Computed values

As₅Ga₅In₂P₂ (Cm), neutral In_As defect (site 1 of 5), 42-atom supercell / PBEsol / theoretical E_gap (HOMO-LUMO): 0.000 eV
Cu-Al compound Cu₅Al (P6̄2m), (101̄0)-oriented surface, t_film = 3.8 Å / r²SCAN / WF: 4.27 eV
Ti3MoC3 (Cmcm), (001) surface, 10.7 Å film / BEEF-vdW / WF: 4.39 eV
stannite Ag2CdGeSe4 (I-42m), (100) surface, 14.7 Å film / LDA / ionization energy: 5.89 eV
Au-Ag-In-Sn compound Au₂Ag₈InSn (P1̄) / BLYP / DOS near EF (about ±0.4 eV): 0.280 states/eV per atom
Ca-Ag-Zn compound CaAg₂Zn₂ (I4/mmm) / r²SCAN / length of lattice vector a: 4.227 angstrom / lattice constant c: 11.19 angstrom
lanthanum platinum copper germanide La₃Pt₂Cu₂Ge₄ (Immm), neutral Va_La defect (14-fold site), 33 atoms per supercell, pure elements as reference / r²SCAN+SOC (remark: doubtful: it includes the strain energy of another functional's geometry) / formation enthalpy: 4.26 eV
IrPt3 (Pm-3m), (311) surface, 11.7 Å film / HSE06 (remark: doubtful: it includes the strain energy of another functional's geometry) / surface energy per unit area: 2.15 J/m²
Ti-Ag-Cu compound Ti₃AgCu₄ (Pmm2), neutral Va_Ti defect (next to 8 Cu and 4 Ti), 32 atoms per supercell, pure elements as reference / PBEsol / formation enthalpy: 1.94 eV
Ni2SnSb (P-6m2), neutral Ni vacancy, 32-atom cell, from the pure elements / PBEsol / formation enthalpy: 0.97 eV
strontium zinc indium germanide Sr₂Zn₄In₃Ge (C222), Tl_In defect (4-fold site), 1 out of 9 / r²SCAN / length of lattice vector a: 6.399 angstrom / b lattice parameter: 6.396 angstrom / lattice constant c: 11.36 angstrom / average distance from the dopant site to its 4 nearest neighbors: 2.750 angstrom / atomic volume change ΔΩ/Ω0: 0.549 %
CsAcTe2 (R-3m), (11-20) surface, 4.8 Å film / HSE06 / ionization energy: 5.24 eV
platinum copper boride Pt₉Cu₃B₅ (P6̄2m), neutral Va_Cu defect, 34-atom supercell / r²SCAN+SOC / DOS near EF (about ±0.4 eV): 0.255 states/eV per atom
thallium mercury tin telluride Tl₂HgSnTe₄ (I4̄2m), (1 0 0)-oriented surface, t_film = 8.4 Å / mBEEF (remark: doubtful: it includes the strain energy of another functional's geometry) / surface energy per unit area: 0.09 J/m²
pyrite-type O₂Rh, (1 1 0)-oriented surface, t_film = 3.4 Å / MACE-MPA-0 (machine-learned potential) / surface energy per unit area: 1.27 J/m²
iron aluminum boride Fe₂AlB₂ (P4/mbm), (1 0 0)-oriented surface, t_film = 8.3 Å / HISS (remark: doubtful) / WF: 4.66 eV
potassium nickel chloride K₂NiCl₅ (I4mm) / PBEsol+DMFT / maximum long-time d-shell magnetic moment in the paramagnetic phase: 1.025 Bohr magnetons / highest instantaneous on-site magnetic moment of the d electrons: 1.390 Bohr magnetons
Co-Cu compound Co₃Cu₂ (R3̄m) / MACE-MPA-0 (machine-learned potential) / enthalpy of formation: 0.10 eV per atom
KCNS, (010) film, about 13 Å thick, with Te for the outermost S / PBEsol / ionization energy: 5.57 eV
indium aluminum phosphide In₃Al₂P₅ (C2) / r²SCAN / hole effective mass (harmonic mean over directions): 0.275 m0
CLa₃Sb (Pm3̄m) / PBEsol / polycrystalline Poisson's ratio ν (Hill average): 0.252 / longitudinal wave velocity of the polycrystalline aggregate: 4.251 km s⁻¹ / polycrystalline shear wave velocity: 2.447 km s⁻¹ / θD from elastic constants: 270.5 K
PoZn (F4̄3m), (1 1 0)-oriented surface, t_film = 6.7 Å / HSE06 / surface energy per unit area: 0.22 J/m²
AlPdPt₂Ti₃Zn₂ (Amm2), (0 1 0)-oriented surface, t_film = 6.4 Å / PBEsol / surface energy per unit area: 2.33 J/m²
monteponite (CdO), Ga_Cd defect, 1 out of 16 / r²SCAN / DOS near EF (about ±0.4 eV): 0.037 states/eV per atom
tantalum niobium germanide Ta₂Nb₃Ge (Cmmm) / PBEsol / enthalpy of formation: -0.16 eV per atom
rubidium sodium thorium oxide Rb₂Na₂ThO₄ (C2/m), neutral Hᵢ defect, 27 atoms per supercell, pure elements as reference / r²SCAN / formation enthalpy: 0.92 eV
Ti-Pt compound TiPt₈ (I4/mmm), (1 0 0)-oriented surface, t_film = 12.4 Å / MEAM (force field) / surface energy per unit area: 2.27 J/m²
In-Sn compound In₆Sn (R3̄), Al_Sn defect, 1 out of 5 / PBEsol (remark: doubtful) / DOS near EF (about ±0.4 eV): 0.518 states/eV per atom
As₂In₅N₂Sb (R3m), (112̄0)-oriented surface, t_film = 4.0 Å / PBEsol / EA: 3.84 eV
Sc6InGa (P4/mmm), neutral Sc vacancy (next to 4 In and 8 Sc), 32-atom cell / r²SCAN (remark: doubtful: the average over energy may be far from the value at the Fermi level itself, and can even change the other way) / DOS near EF (about ±0.4 eV): 1.304 states/eV per atom
Ti-Al compound TiAl₈ (I4/mmm), (1 1 0)-oriented surface, t_film = 12.2 Å / PBEsol / WF: 4.16 eV
Ca-Bi compound CaBi (P6₃/mmc), (101̄0)-oriented surface, t_film = 8.4 Å / r²SCAN / ⟨dNN⟩: 3.191 angstrom / film thickness t from the outermost nuclear positions: 6.216 angstrom / shortest interatomic distance: 3.150 angstrom